Simulation summary

When W on Hf's site next to interstitial H in monoclinic HfO2 in P21/c (net spin 2 μB at charge -1 and 1 μB at charge -2, in a metastable form at charge -1) is calculated with HISS (remark: the host also self-traps holes; such values missed their lab check), the emission width at 0 K (hole capture at charge -2) is 0.52 eV.